Simulation summary

NiRh5Ga4 (space group P4/mmm)
functional: r²SCAN
mean interband ε2 from 800 to 2500 nm: 27

tetragonal SnRh4La2P3 (space group #115)
functional: r²SCAN
mean interband ε2 from 800 to 2500 nm: 28

tetragonal Pt4La2SbAs3 (space group #115)
functional: r²SCAN
mean interband ε2 from 800 to 2500 nm: 32

monoclinic Zr4GeTe4 (space group #12)
functional: r²SCAN+rVV10
mean interband ε2 from 800 to 2500 nm: 12

Ti5Si2Sb (space group I4/mcm)
functional: r²SCAN
mean interband ε2 from 800 to 2500 nm: 31

tetragonal SnNbZr2 (space group #123)
functional: r²SCAN
mean interband ε2 from 800 to 2500 nm: 37

tetragonal Ga2Mo2Hf (space group #127)
functional: r²SCAN
mean interband ε2 from 800 to 2500 nm: 23

HfNbSb (space group Pnma)
functional: r²SCAN
mean interband ε2 from 800 to 2500 nm: 34

TiIr6Al5 (space group Immm)
functional: r²SCAN
mean interband ε2 from 800 to 2500 nm: 23

orthorhombic Nb2TiP (space group #63)
functional: r²SCAN
mean interband ε2 from 800 to 2500 nm: 38

tetragonal CuPt4Ni4 (space group #139)
functional: r²SCAN
mean interband ε2 from 800 to 2500 nm: 52

monoclinic Al2Ga4Mg3 (space group #12)
functional: r²SCAN
mean interband ε2 from 800 to 2500 nm: 37

cubic Sn4Na3Cl12 (space group #204)
functional: r²SCAN+rVV10
mean interband ε2 from 800 to 2500 nm: 0.11

Mo2Co (space group I4/mcm)
functional: r²SCAN
mean interband ε2 from 800 to 2500 nm: 54

monoclinic TaAg2Br8 (space group #10)
functional: r²SCAN+rVV10
mean interband ε2 from 800 to 2500 nm: 2.0

ZrNbHgC (space group P-3m1)
functional: r²SCAN
mean interband ε2 from 800 to 2500 nm: 29

tetragonal ZnTi10Sb5 (space group #97)
functional: r²SCAN
mean interband ε2 from 800 to 2500 nm: 36

La3ZrPd12 (space group P4/mmm)
functional: r²SCAN
mean interband ε2 from 800 to 2500 nm: 5.3

Ru2TiGa (space group P4/mmm)
functional: r²SCAN
mean interband ε2 from 800 to 2500 nm: 13

tetragonal SnCaSb2 (space group #140)
functional: r²SCAN+rVV10
mean interband ε2 from 800 to 2500 nm: 11

hexagonal Zr5Ge3O (space group #193)
functional: r²SCAN
mean interband ε2 from 800 to 2500 nm: 29

orthorhombic V2Nb3B6 (space group #65)
functional: r²SCAN
mean interband ε2 from 800 to 2500 nm: 39

orthorhombic Rh2Zr (space group #62)
functional: r²SCAN
mean interband ε2 from 800 to 2500 nm: 48

BaRh5As3 (space group Cmcm)
functional: r²SCAN
mean interband ε2 from 800 to 2500 nm: 35